crystal  system  theory  remark  ¹⁷O quadrupolar coupling constant C_Q [MHz]
underdense amorphous InGaZnO₄ of density 5.53 g/cm³  O atom (bonded to 1 In and 3 Zn; 3.23 Å from the defect) at interstitial H (charge -1; as H on metal; nearest metals Zn at 1.7 Å, Zn at 1.7 Å, Ga at 3.3 Å, Zn at 3.5 Å and In at 3.7 Å)  HSE06 on r2SCAN geometries  such values missed their lab check; a learned potential made the glass; usually not the lowest form at this charge  2.42